Relaxed structures from a DFT study of Ni(iPr-amd)2 adsorbed on Ni/Si-terminated NiSi(111) precovered with 0.6 iPr-amd per nm²

They can include metastable forms and reference structures, such as a clean host or a free molecule. Learned potentials proposed many of the starting structures, and made any amorphous part.

A slab (C24H51N6Ni57Si64), relaxed in rev-vdW-DF2 with the first 68 atoms held:
202
Lattice="12.7812 0 0 -2.3901 12.0786 0 0 0 30" pbc="T T F"
Si 12.391 1.375 6
Si 5.402 4.395 6
Si 11.195 7.415 6
Si 4.207 10.434 6
Ni 7.761 0.351 6.214
Ni 0.773 3.371 6.214
Ni 6.566 6.391 6.214
Ni -0.422 9.41 6.214
Si 2.795 2.331 6.349
Si 8.588 5.351 6.349
Si 1.6 8.37 6.349
Si 7.393 11.39 6.349
Si 8.068 2.721 6.425
Si 1.08 5.741 6.425
Si 6.873 8.76 6.425
Si -0.115 11.78 6.425
Ni 10.09 1.681 6.56
Ni 3.102 4.701 6.56
Ni 8.895 7.721 6.56
Ni 1.907 10.74 6.56
Si 5.46 0.657 6.774
Si 11.253 3.677 6.774
Si 4.265 6.697 6.774
Si 10.058 9.716 6.774
Ni 4.741 2.824 7.511
Ni 10.534 5.844 7.511
Ni 3.546 8.863 7.511
Ni 9.339 11.883 7.511
Ni 1.213 1.257 7.78
Ni 7.007 4.277 7.78
Ni 0.018 7.296 7.78
Ni 5.811 10.316 7.78
Si 7.483 0.404 8.517
Si 0.494 3.424 8.517
Si 6.288 6.443 8.517
Si -0.701 9.463 8.517
Ni 8.646 2.4 8.731
Ni 1.658 5.42 8.731
Ni 7.451 8.439 8.731
Ni 0.463 11.459 8.731
Si 10.668 1.36 8.866
Si 3.16 1.75 8.942
Si 3.68 4.379 8.866
Si 8.953 4.77 8.942
Si 9.473 7.399 8.866
Si 1.965 7.789 8.942
Si 2.485 10.419 8.866
Si 7.758 10.809 8.942
Ni 5.182 0.71 9.077
Ni 10.975 3.73 9.077
Ni 3.987 6.749 9.077
Ni 9.78 9.769 9.077
Si 6.345 2.706 9.291
Si -0.643 5.725 9.291
Si 5.15 8.745 9.291
Si -1.838 11.765 9.291
Ni -0.167 1.853 10.028
Ni 5.627 4.873 10.028
Ni -1.362 7.892 10.028
Ni 4.432 10.912 10.028
Ni 9.087 0.286 10.296
Ni 2.099 3.305 10.296
Ni 7.892 6.325 10.296
Ni 0.903 9.345 10.296
Si 8.368 2.453 11.033
Si 1.38 5.472 11.033
Si 7.173 8.492 11.033
Si 0.185 11.512 11.033
Ni 3.742 1.405 11.236
Ni 9.509 4.463 11.244
Ni 2.524 7.481 11.237
Ni 8.303 10.502 11.303
Si 11.502 3.37 11.398
Si 4.047 3.774 11.448
Si 4.525 6.393 11.405
Si 9.796 6.864 11.442
Si 10.319 9.436 11.405
Si 2.832 9.871 11.45
Si 5.756 0.35 11.472
Si 11.005 0.781 11.493
Ni -0.964 5.755 11.523
Ni 6.057 2.716 11.572
Ni 4.851 8.786 11.552
Ni -2.148 11.801 11.595
Si 1.466 1.696 11.782
Si 7.214 4.741 11.771
Si 0.229 7.748 11.845
Si 6.009 10.8 11.806
Ni 0.7 3.854 12.455
Ni 6.479 6.921 12.499
Ni 7.67 0.929 12.562
Ni -0.555 9.937 12.602
Ni 2.935 5.286 12.823
Ni 9.923 2.327 12.861
Ni 8.778 8.406 12.942
Ni 1.832 11.407 12.933
Si 3.421 1.331 13.648
Si 9.109 4.327 13.614
Ni 10.258 6.403 13.6
Si 2.274 7.319 13.609
Ni 3.342 9.411 13.621
Ni 4.502 3.434 13.656
Si 7.876 10.435 13.685
Ni 11.382 0.426 13.764
Si -0.66 5.208 13.776
Si 6.483 2.388 13.935
Si 11.916 2.757 13.948
Si 5.352 8.406 13.865
Si -1.862 11.353 13.923
Ni 1.033 1.526 13.966
Ni 6.798 4.668 13.953
Si 4.869 5.87 13.993
Si 1.148 9.494 14.031
Ni 5.547 10.698 13.986
Ni -0.094 7.526 14.121
Si 2.252 3.459 14.178
Si 8.073 6.549 14.179
Si 9.107 0.659 14.315
Si 10.708 8.736 14.254
Si 3.479 11.515 14.769
H 1.078 5.642 15.693
Ni 6.479 1.386 15.974
N 8.53 1.096 16.076
N -0.25 7.155 16.063
H 3.996 8.579 16.102
N 10.74 8.627 16.116
H 9.407 10.171 16.134
H 9.883 4.022 16.178
H 3.689 4.166 16.215
H 10.786 2.5 16.333
H 2.143 0.346 16.399
H 8.12 8.08 16.446
N 2.641 11.128 16.398
H 6.403 11.154 16.467
H 5.353 3.77 16.616
C 0.617 6.069 16.603
H 11.039 0.181 16.75
C -1.232 7.715 16.738
C 4.204 0.073 16.8
N 4.685 1.295 16.76
C 8.678 2.37 16.752
C 9.976 3.095 16.771
H 11.745 4.687 16.784
H 7.204 5.356 16.75
H 2.46 7.177 16.798
H 1.773 9.219 16.789
C 9.762 9.439 16.879
H 0.166 10.786 16.933
C 4.331 3.766 17.013
C 8.884 -0.001 17.071
H 0.55 3.99 17.134
C 3.913 9.109 17.059
H 4.763 9.8 17.119
C 0.375 11.847 17.109
H 2.832 2.239 17.169
C 2.586 9.863 17.184
N 7.581 2.712 17.323
C -0.08 4.884 17.276
C 8.516 8.648 17.304
C 3.9 2.361 17.429
C 1.787 6.587 17.429
H 8.787 5.384 17.549
C 10.314 0.13 17.578
H 7.724 9.336 17.636
C 7.715 5.206 17.713
H 10.253 3.382 17.794
H 2.359 5.733 17.819
H 10.497 11.313 17.754
H 4.277 4.463 17.864
H 4.009 8.372 17.869
H 4.49 11.978 17.933
C 10.424 10.252 18.022
H 2.446 0.038 18.125
H 8.712 7.942 18.122
H 10.44 1.018 18.216
H 10.703 6.374 18.182
C 11.274 7.315 18.173
H -1.339 9.906 18.232
H 8.155 11.339 18.201
C 7.424 3.821 18.282
H 1.466 7.204 18.282
C 5.539 11.984 18.257
H -0.245 5.015 18.355
H 7.348 5.968 18.418
H 6.355 3.812 18.529
H -0.572 7.145 18.717
H 10.692 8.053 18.721
C 2.324 10.117 18.679
H 5.744 11.046 18.798
C 4.063 2.181 18.95
H 1.333 10.532 18.893
H 8.073 0.736 18.961
H 9.851 10.18 18.959
H 3.081 10.798 19.098
H 5.121 2.293 19.232
H 2.401 9.161 19.218
H 3.735 1.19 19.291
H 3.476 2.943 19.486
H 9.253 3.572 19.499
C 8.159 3.56 19.604
H 7.865 2.594 20.038
H 7.888 4.349 20.322

A slab (C24H51N6Ni57Si64), relaxed in rev-vdW-DF2 with the first 68 atoms held:
202
Lattice="12.7812 0 0 -2.3901 12.0786 0 0 0 30" pbc="T T F"
Si 12.391 1.375 6
Si 5.402 4.395 6
Si 11.195 7.415 6
Si 4.207 10.434 6
Ni 7.761 0.351 6.214
Ni 0.773 3.371 6.214
Ni 6.566 6.391 6.214
Ni -0.422 9.41 6.214
Si 2.795 2.331 6.349
Si 8.588 5.351 6.349
Si 1.6 8.37 6.349
Si 7.393 11.39 6.349
Si 8.068 2.721 6.425
Si 1.08 5.741 6.425
Si 6.873 8.76 6.425
Si -0.115 11.78 6.425
Ni 10.09 1.681 6.56
Ni 3.102 4.701 6.56
Ni 8.895 7.721 6.56
Ni 1.907 10.74 6.56
Si 5.46 0.657 6.774
Si 11.253 3.677 6.774
Si 4.265 6.697 6.774
Si 10.058 9.716 6.774
Ni 4.741 2.824 7.511
Ni 10.534 5.844 7.511
Ni 3.546 8.863 7.511
Ni 9.339 11.883 7.511
Ni 1.213 1.257 7.78
Ni 7.007 4.277 7.78
Ni 0.018 7.296 7.78
Ni 5.811 10.316 7.78
Si 7.483 0.404 8.517
Si 0.494 3.424 8.517
Si 6.288 6.443 8.517
Si -0.701 9.463 8.517
Ni 8.646 2.4 8.731
Ni 1.658 5.42 8.731
Ni 7.451 8.439 8.731
Ni 0.463 11.459 8.731
Si 10.668 1.36 8.866
Si 3.16 1.75 8.942
Si 3.68 4.379 8.866
Si 8.953 4.77 8.942
Si 9.473 7.399 8.866
Si 1.965 7.789 8.942
Si 2.485 10.419 8.866
Si 7.758 10.809 8.942
Ni 5.182 0.71 9.077
Ni 10.975 3.73 9.077
Ni 3.987 6.749 9.077
Ni 9.78 9.769 9.077
Si 6.345 2.706 9.291
Si -0.643 5.725 9.291
Si 5.15 8.745 9.291
Si -1.838 11.765 9.291
Ni -0.167 1.853 10.028
Ni 5.627 4.873 10.028
Ni -1.362 7.892 10.028
Ni 4.432 10.912 10.028
Ni 9.087 0.286 10.296
Ni 2.099 3.305 10.296
Ni 7.892 6.325 10.296
Ni 0.903 9.345 10.296
Si 8.368 2.453 11.033
Si 1.38 5.472 11.033
Si 7.173 8.492 11.033
Si 0.185 11.512 11.033
Ni 3.722 1.422 11.243
Ni 2.519 7.488 11.238
Ni 9.505 4.47 11.298
Ni 8.344 10.497 11.29
Si 5.757 0.388 11.416
Si 4.559 6.421 11.399
Si 9.85 6.818 11.431
Si 10.384 9.456 11.442
Si 11.068 0.76 11.477
Si 11.514 3.357 11.463
Si 4.028 3.799 11.475
Ni -0.94 5.718 11.535
Si 2.827 9.866 11.459
Ni -2.068 11.783 11.546
Ni 6.064 2.745 11.589
Ni 4.857 8.777 11.579
Si 0.211 7.769 11.748
Si 1.413 1.757 11.802
Si 7.219 4.744 11.784
Si 6.039 10.774 11.779
Ni 0.683 3.938 12.548
Ni 7.71 0.891 12.614
Ni 6.492 6.929 12.624
Ni 9.912 2.299 12.785
Ni 2.94 5.362 12.837
Ni -0.536 10.044 12.81
Ni 8.707 8.261 12.851
Ni 1.678 11.427 12.935
Ni 11.694 0.101 13.619
Si 3.384 1.48 13.589
Ni 10.337 6.314 13.618
Si 2.188 7.408 13.577
Ni 3.356 9.532 13.639
Ni 4.497 3.489 13.718
Si 7.954 10.299 13.66
Si 9.143 4.234 13.773
Si -0.367 5.476 13.81
Si 4.845 5.902 13.937
Ni -0.156 7.7 13.935
Si 5.326 8.464 13.948
Si 10.638 8.722 13.87
Si 3.713 11.882 13.913
Ni 0.912 1.759 13.989
Si 6.485 2.382 13.982
Ni 6.776 4.715 13.969
Ni 5.673 10.717 13.995
Si 9.459 0.54 14.215
Si 2.236 3.627 14.269
Si 8.171 6.502 14.312
Si 1.195 9.562 14.261
Si -0.658 11.753 14.322
Si 11.491 2.257 14.454
Ni 7.619 3.319 15.754
H 9.75 7.885 15.894
H 2.258 7.951 15.886
N 10.57 2.46 16
H 5.593 1.312 16.113
C 9.6 1.349 16.145
N 8.077 6.745 16.113
N 1.158 9.662 16.096
N -0.274 11.519 16.206
H 0.806 1.008 16.306
H 0.199 3.759 16.349
H 11.651 4.937 16.444
H 7.649 9.353 16.357
H 8.799 12.02 16.405
N 8.289 1.766 16.537
H 4.256 5.952 16.522
H 5.286 11.824 16.507
H 3.062 1.96 16.574
N 6.713 4.913 16.598
H 5.31 3.435 16.704
C 9.031 7.714 16.714
H 3.825 9.606 16.668
C 1.934 8.554 16.752
C 0.489 10.585 16.802
C 10.255 0.203 16.922
C 7.129 6.13 16.89
H 9.259 9.838 16.914
C 1.49 0.525 17.034
C -0.642 4.104 16.972
H 3.376 4.511 17.044
H 0.173 7.324 16.994
H 7.242 11.383 16.952
C 7.464 0.666 17.104
C 5.95 0.884 17.057
C 8.463 9.091 17.05
H 3.064 11.985 17.176
C 11.144 2.986 17.258
C 5.529 4.332 17.304
C 4.227 5.163 17.292
C 2.485 1.612 17.444
C 3.258 8.992 17.385
H 10.421 6.239 17.492
C 1.075 7.587 17.569
H 6.152 7.886 17.616
H 3.848 8.087 17.588
H 1.648 6.66 17.725
H 11.709 2.185 17.773
H 1.924 2.475 17.84
H 9.415 4.21 17.766
C 9.877 7.125 17.841
H 5.616 1.525 17.882
H -0.226 4.484 17.92
H 10.5 0.497 17.953
C 6.563 6.952 18.025
H 10.479 11.207 17.984
H 8.092 9.178 18.083
C 0.614 0.066 18.209
H 3.192 1.287 18.221
C 10.076 3.472 18.244
H 10.619 7.877 18.157
H 4.014 5.634 18.264
H 3.173 9.544 18.331
C 0.597 10.54 18.305
H -0.146 0.835 18.393
C 7.771 0.372 18.593
H 9.444 2.653 18.608
H 5.781 6.438 18.577
H 0.771 7.963 18.555
H 1.449 9.948 18.624
H 6.827 3.266 18.686
C 5.905 3.861 18.715
H 9.295 6.841 18.731
H 7.35 7.226 18.739
H -0.307 10.088 18.735
H 0.71 11.541 18.726
H 8.797 0.063 18.804
H 4.714 11.64 18.93
H 5.095 3.24 19.129
H 10.57 3.943 19.11
H -1.226 12.026 19.149
H 7.547 1.26 19.203
H 6.064 4.699 19.407

A slab (C24H51N6Ni57Si64, net moment 1 μB), relaxed in rev-vdW-DF2 with the first 68 atoms held:
202
Lattice="12.7812 0 0 -2.3901 12.0786 0 0 0 30" pbc="T T F"
Si 12.391 1.375 6
Si 5.402 4.395 6
Si 11.195 7.415 6
Si 4.207 10.434 6
Ni 7.761 0.351 6.214
Ni 0.773 3.371 6.214
Ni 6.566 6.391 6.214
Ni -0.422 9.41 6.214
Si 2.795 2.331 6.349
Si 8.588 5.351 6.349
Si 1.6 8.37 6.349
Si 7.393 11.39 6.349
Si 8.068 2.721 6.425
Si 1.08 5.741 6.425
Si 6.873 8.76 6.425
Si -0.115 11.78 6.425
Ni 10.09 1.681 6.56
Ni 3.102 4.701 6.56
Ni 8.895 7.721 6.56
Ni 1.907 10.74 6.56
Si 5.46 0.657 6.774
Si 11.253 3.677 6.774
Si 4.265 6.697 6.774
Si 10.058 9.716 6.774
Ni 4.741 2.824 7.511
Ni 10.534 5.844 7.511
Ni 3.546 8.863 7.511
Ni 9.339 11.883 7.511
Ni 1.213 1.257 7.78
Ni 7.007 4.277 7.78
Ni 0.018 7.296 7.78
Ni 5.811 10.316 7.78
Si 7.483 0.404 8.517
Si 0.494 3.424 8.517
Si 6.288 6.443 8.517
Si -0.701 9.463 8.517
Ni 8.646 2.4 8.731
Ni 1.658 5.42 8.731
Ni 7.451 8.439 8.731
Ni 0.463 11.459 8.731
Si 10.668 1.36 8.866
Si 3.16 1.75 8.942
Si 3.68 4.379 8.866
Si 8.953 4.77 8.942
Si 9.473 7.399 8.866
Si 1.965 7.789 8.942
Si 2.485 10.419 8.866
Si 7.758 10.809 8.942
Ni 5.182 0.71 9.077
Ni 10.975 3.73 9.077
Ni 3.987 6.749 9.077
Ni 9.78 9.769 9.077
Si 6.345 2.706 9.291
Si -0.643 5.725 9.291
Si 5.15 8.745 9.291
Si -1.838 11.765 9.291
Ni -0.167 1.853 10.028
Ni 5.627 4.873 10.028
Ni -1.362 7.892 10.028
Ni 4.432 10.912 10.028
Ni 9.087 0.286 10.296
Ni 2.099 3.305 10.296
Ni 7.892 6.325 10.296
Ni 0.903 9.345 10.296
Si 8.368 2.453 11.033
Si 1.38 5.472 11.033
Si 7.173 8.492 11.033
Si 0.185 11.512 11.033
Ni 2.548 7.449 11.237
Ni 8.31 10.524 11.244
Ni 3.718 1.439 11.263
Ni 9.532 4.471 11.294
Si 5.722 0.348 11.413
Si 11.072 0.756 11.401
Si 11.541 3.379 11.43
Si 4.039 3.807 11.438
Si 4.578 6.408 11.434
Si 10.296 9.413 11.433
Si 9.855 6.817 11.477
Si 2.838 9.805 11.484
Ni 6.046 2.733 11.57
Ni -0.905 5.734 11.562
Ni 4.862 8.754 11.577
Ni -2.115 11.763 11.551
Si 6.037 10.707 11.74
Si 1.422 1.72 11.76
Si 7.223 4.738 11.758
Si 0.251 7.754 11.751
Ni 7.676 0.823 12.518
Ni -0.505 9.921 12.543
Ni 0.662 3.938 12.684
Ni 6.465 6.965 12.657
Ni 9.919 2.167 12.795
Ni 2.917 5.325 12.825
Ni 8.717 8.357 12.86
Ni 1.76 11.347 12.859
Ni 11.604 0.387 13.638
Si 3.369 1.333 13.634
Si 2.188 7.392 13.597
Ni 4.506 3.408 13.666
Si 9.261 4.188 13.7
Ni 10.446 6.324 13.69
Ni 3.279 9.432 13.736
Si 7.062 12.072 13.759
Ni 1.051 1.633 13.944
Si 6.453 2.275 13.878
Si 11.819 2.723 13.928
Ni 6.867 4.536 13.944
Si 4.893 5.736 13.94
Ni -0.127 7.678 13.936
Ni 5.586 10.396 13.935
Si -1.561 11.46 13.87
Si 8.228 6.379 13.963
Si 10.694 8.764 13.97
Si 3.75 11.769 13.986
Si 2.301 3.597 14.24
Si -0.199 5.427 14.158
Si 1.062 9.603 14.311
Si 4.997 8.145 14.41
Si 8.82 10.326 14.501
H 11.007 5.989 15.924
H 7.704 7.676 15.948
H 7.672 1.46 15.985
H 3.377 2.264 16.015
N 0.069 5.121 16.032
N 2.039 3.809 16.06
N 5.225 8.137 16.329
N 8.699 10.451 16.334
H 5.599 6.054 16.437
H -1.233 10.42 16.354
H 12.221 0.731 16.46
H 9.12 2.309 16.548
H 1.984 7.918 16.5
Ni 5.951 10.008 16.523
H 1.965 11.465 16.515
H 3.13 6.561 16.633
C 1.038 4.47 16.686
H -0.453 7.76 16.736
C 2.917 2.855 16.824
H 4.691 4.089 16.779
C -1.101 5.703 16.763
H 7.902 6.125 16.824
H 9.74 8.746 16.824
C 8.214 1.788 16.886
C 7.424 7.117 16.856
C 8.127 11.619 16.886
H 10.762 3.762 16.987
C 5.914 6.968 16.982
C 3.999 8.498 16.962
C 2.854 7.534 17.064
N 6.842 11.583 17.092
H 5.758 0.197 17.239
C 11.413 0.702 17.204
H 10.88 1.657 17.16
H 1.087 1.795 17.333
C 9.649 9.759 17.253
C -1.714 10.346 17.342
H 7.575 2.517 17.41
N 4.047 9.717 17.382
H 2.547 0.841 17.52
C 4.116 3.505 17.515
C -0.823 7.025 17.47
C 2.502 11.636 17.462
C 10.856 4.694 17.563
C 2.129 1.842 17.67
H 9.841 5.103 17.697
H 7.829 7.672 17.713
C 8.491 0.587 17.785
H -1.709 11.339 17.807
H 4.777 2.707 17.89
H 11.007 7.397 17.879
H 7.519 0.117 17.984
H -1.087 9.69 17.966
H 2.536 7.391 18.11
H 2.049 9.637 18.064
C 2.922 10.316 18.1
H 4.233 0.096 18.155
H 11.859 0.605 18.209
C 1.02 4.451 18.196
H -0.107 6.978 18.303
H 3.862 4.154 18.365
C 5.576 6.812 18.467
H 0.438 3.599 18.571
H 2.03 4.366 18.599
H 11.251 4.462 18.561
H 0.572 5.36 18.596
H 2.146 2.062 18.748
H 4.537 6.517 18.656
H 7.991 9.417 18.653
C 9.064 9.654 18.669
H 6.223 6.027 18.889
H 5.783 7.75 19.01
H 9.929 1.623 19.113
C 9.057 0.959 19.161
H 9.593 8.875 19.241
H 9.189 10.601 19.219
C 3.335 10.486 19.567
H 9.334 0.056 19.727
H 8.274 1.486 19.728
H 4.203 11.157 19.655
H 3.611 9.518 20.012
H 2.504 10.914 20.149

A slab (C24H51N6Ni57Si64), relaxed in rev-vdW-DF2 with the first 68 atoms held:
202
Lattice="12.7812 0 0 -2.3901 12.0786 0 0 0 30" pbc="T T F"
Si 12.391 1.375 6
Si 5.402 4.395 6
Si 11.195 7.415 6
Si 4.207 10.434 6
Ni 7.761 0.351 6.214
Ni 0.773 3.371 6.214
Ni 6.566 6.391 6.214
Ni -0.422 9.41 6.214
Si 2.795 2.331 6.349
Si 8.588 5.351 6.349
Si 1.6 8.37 6.349
Si 7.393 11.39 6.349
Si 8.068 2.721 6.425
Si 1.08 5.741 6.425
Si 6.873 8.76 6.425
Si -0.115 11.78 6.425
Ni 10.09 1.681 6.56
Ni 3.102 4.701 6.56
Ni 8.895 7.721 6.56
Ni 1.907 10.74 6.56
Si 5.46 0.657 6.774
Si 11.253 3.677 6.774
Si 4.265 6.697 6.774
Si 10.058 9.716 6.774
Ni 4.741 2.824 7.511
Ni 10.534 5.844 7.511
Ni 3.546 8.863 7.511
Ni 9.339 11.883 7.511
Ni 1.213 1.257 7.78
Ni 7.007 4.277 7.78
Ni 0.018 7.296 7.78
Ni 5.811 10.316 7.78
Si 7.483 0.404 8.517
Si 0.494 3.424 8.517
Si 6.288 6.443 8.517
Si -0.701 9.463 8.517
Ni 8.646 2.4 8.731
Ni 1.658 5.42 8.731
Ni 7.451 8.439 8.731
Ni 0.463 11.459 8.731
Si 10.668 1.36 8.866
Si 3.16 1.75 8.942
Si 3.68 4.379 8.866
Si 8.953 4.77 8.942
Si 9.473 7.399 8.866
Si 1.965 7.789 8.942
Si 2.485 10.419 8.866
Si 7.758 10.809 8.942
Ni 5.182 0.71 9.077
Ni 10.975 3.73 9.077
Ni 3.987 6.749 9.077
Ni 9.78 9.769 9.077
Si 6.345 2.706 9.291
Si -0.643 5.725 9.291
Si 5.15 8.745 9.291
Si -1.838 11.765 9.291
Ni -0.167 1.853 10.028
Ni 5.627 4.873 10.028
Ni -1.362 7.892 10.028
Ni 4.432 10.912 10.028
Ni 9.087 0.286 10.296
Ni 2.099 3.305 10.296
Ni 7.892 6.325 10.296
Ni 0.903 9.345 10.296
Si 8.368 2.453 11.033
Si 1.38 5.472 11.033
Si 7.173 8.492 11.033
Si 0.185 11.512 11.033
Ni 3.739 1.42 11.224
Ni 9.533 4.462 11.198
Ni 2.545 7.467 11.246
Ni 8.321 10.486 11.218
Si 5.76 0.369 11.411
Si 11.504 3.343 11.417
Si 4.579 6.408 11.441
Si 10.325 9.433 11.4
Si 2.858 9.844 11.44
Si 4.039 3.796 11.467
Si 9.831 6.823 11.45
Ni 4.863 8.754 11.547
Ni 6.062 2.74 11.613
Ni -0.936 5.748 11.566
Ni -2.131 11.799 11.614
Si 11.022 0.712 11.656
Si 1.446 1.723 11.743
Si 7.249 4.729 11.71
Si 0.245 7.751 11.757
Si 6.031 10.793 11.79
Ni 0.672 3.901 12.472
Ni 7.674 0.922 12.566
Ni -0.576 10.007 12.671
Ni 6.404 6.912 12.824
Ni 1.76 11.397 12.827
Ni 9.952 2.302 12.915
Ni 2.998 5.346 12.857
Ni 8.681 8.293 12.869
Si 9.182 4.353 13.546
Si 3.363 1.36 13.601
Ni 10.303 6.416 13.64
Si 2.238 7.319 13.649
Si 8.047 10.453 13.575
Ni 4.455 3.461 13.722
Ni 3.386 9.511 13.668
Ni 6.845 4.558 13.836
Si 5.458 8.63 13.818
Ni 1.06 1.704 13.912
Si -0.528 5.333 13.936
Ni -0.152 7.596 13.942
Si 10.645 8.716 13.876
Si 11.905 2.888 14.045
Si 1.19 9.453 13.951
Ni 5.673 10.815 13.999
Si 3.686 11.921 14.027
Ni 11.608 0.418 14.138
Si 6.322 2.313 14.084
Si 9.266 0.588 14.237
Si 2.241 3.593 14.153
Si -1.462 11.539 14.159
Si 4.869 5.719 14.314
Si 8.103 6.424 14.355
H 0.41 10.212 15.611
H 7.657 8.859 15.653
Ni 5.782 3.865 15.82
N 4.347 6.233 15.991
N -1.34 11.157 15.977
N 11.812 0.19 16.225
N 8.104 6.363 16.191
H 5.718 7.746 16.208
H 3.321 8.799 16.164
H 3.372 0.366 16.398
H 10.171 1.398 16.379
H 10.127 3.92 16.35
H 9.839 7.599 16.402
H 7.121 1.254 16.538
C -0.102 10.576 16.532
H 1.566 2.805 16.655
C 8.383 5.086 16.721
H 1.436 5.256 16.746
C 3.577 5.325 16.735
H 10.479 5.616 16.668
C 8.074 8.781 16.665
C 4.87 7.372 16.803
H 8.747 9.639 16.795
C 10.435 11.628 16.771
N 4.076 4.137 16.897
N 7.45 4.17 16.871
C 8.84 7.482 16.874
C 9.843 4.78 16.983
H 2.105 6.864 16.995
H -1.033 8.661 17.02
C 10.813 0.849 17.096
C 3.921 8.556 17.053
H 6.868 11.416 17.066
C 0.888 11.597 17.093
H 1.88 11.126 17.188
C 2.245 5.811 17.25
H 0.719 8.734 17.257
H 4.526 9.449 17.285
H 3.929 2.157 17.37
H 8.859 2.664 17.371
H 11.925 2.689 17.351
H 7.248 8.879 17.385
C -0.215 9.303 17.379
C 6.92 1.788 17.479
H 5.867 2.103 17.479
C 1.95 2.84 17.686
C 7.852 2.981 17.678
C 3.46 3.083 17.736
C 7.463 11.968 17.812
H 3.254 8.375 17.91
C 11.423 1.943 17.985
H 10.085 4.517 18.02
H 6.127 6.049 17.999
H 1.757 1.856 18.139
C 5.414 6.87 18.144
H 0.602 11.979 18.085
C 10.535 11.308 18.248
H 7.048 1.066 18.301
H 1.374 3.577 18.261
H 2.128 5.677 18.337
H 9.159 0.469 18.437
C 9.034 7.279 18.384
H 10.418 10.225 18.385
H -0.344 9.499 18.452
H 7.956 11.233 18.459
H 10.626 2.447 18.551
H 9.836 6.577 18.642
H 12.157 1.583 18.715
H 5.908 7.697 18.677
H -1.267 11.587 18.654
H 4.594 6.516 18.791
H 9.297 8.249 18.834
H 9.769 11.797 18.842
H 8.103 6.939 18.858
C 3.906 3.295 19.188
C 7.887 3.381 19.161
H 4.991 3.433 19.255
H 8.56 4.227 19.352
H 6.885 3.678 19.499
H 3.42 4.184 19.62
H 3.624 2.423 19.798
H 8.216 2.53 19.778
